| crystal | case | method | cleavage energy [J/m2] |
|---|---|---|---|
| hexagonal graphite (carbon) | two-dimensional crystal, number of layers: 2 | LDA | 0.15 |